DFT results

According to r²SCAN+rVV10, the etch step (*Si)3SiH + H2(g) → (*Si)2SiH2 + *SiH (H2 breaking the Si-Si back bond) on Si(111):H with one H per top Si (surface area of 1.15 nm² per cell) has a length of the new Si-H bond in the product (shorter of two) of 1.48 Å and a length of the new Si-H bond in the product (longer of two) of 1.49 Å.